Computed values

At the DFT-r2SCAN level, monoclinic ThTi2O6 [C2/c] (+1% uniaxial strain along [010]) shows a lowest optical-branch frequency at the BZ center (negative for an imaginary mode) of 72.57 cm^-1, a direction-averaged optical dielectric constant of 5.236 and a n_avg (long-wavelength limit, mean over directions) of 2.288.

According to DFT (LDA), wurtzite GaN has a lowest optical-branch frequency at the BZ center (negative for an imaginary mode) of 139.8 cm^-1 and a direction-averaged optical dielectric constant of 5.686. Experimentally, it has an electronic permittivity of 5.35.

According to DFT-PBEsol, rhombohedral Mg2TiHfO6 [R3] has a lowest optical-branch frequency at the BZ center (negative for an imaginary mode) of 168.4 cm^-1, a direction-averaged optical dielectric constant of 4.362, a n_avg (long-wavelength limit, mean over directions) of 2.089 and a refractive index difference ne − no of -0.211.

According to DFT (LDA), cubic Na3AgO [Pm-3m] has a lowest optical-branch frequency at the BZ center (negative for an imaginary mode) of 89.69 cm^-1.

According to DFT-PBEsol, rock-salt VC [Fm-3m] (-1% biaxial strain in the (001) plane) has a lowest optical-branch frequency at the BZ center (negative for an imaginary mode) of 560.0 cm^-1.

At the DFT-PBE level, rhombohedral Ti6NbN7 [R-3m] shows a lowest optical-branch frequency at the BZ center (negative for an imaginary mode) of 100.2 cm^-1.

At the PBE+D3(BJ) level, trigonal InGa3Se3S [P3m1] (+3% uniaxial strain along [1-100]) shows a lowest optical-branch frequency at the BZ center (negative for an imaginary mode) of 19.77 cm^-1.

According to DFT-PBE, cubic perovskite BaMoO3 [Pm-3m] (at 20 GPa) has a lowest optical-branch frequency at the BZ center (negative for an imaginary mode) of 161.4 cm^-1.